Calculated properties

Crystal	Space group	System	Functional	Result
YCdSnSbO7	Imma	-	HSE	calculated band gap 3.74 eV
Be4SeS3	P-43m	(331) surface	r²SCAN+rVV10	surface energy 1.06 J/m2
cubic K3Sb	-	temperature: 600, bands: hse06, doping: 21	Boltzmann transport at a constant relaxation time (r²SCAN's bands fitted to HSE06's, with spin-orbit coupling)	peak power factor with electrons at 600 K for 10 fs 4.2 μW/(cm K²); peak power factor with electrons at 600 K for 10 fs along the best axis 4.2 μW/(cm K²); ratio of the best axis's peak power factor with electrons at 600 K to the worst axis's at that doping 1.0; Seebeck coefficient with 10²¹ holes per cm³ at 600 K from the bands alone 206 μV/K; conductivity mass with 10²¹ holes per cm³ at 600 K 4.59 mₑ; complexity factor with 10²¹ holes per cm³ at 600 K 1.2
BaPbMnTiO6	R3m	-	r²SCAN+U	density 7.44 g/cm³; energy above competing phases 65 meV/atom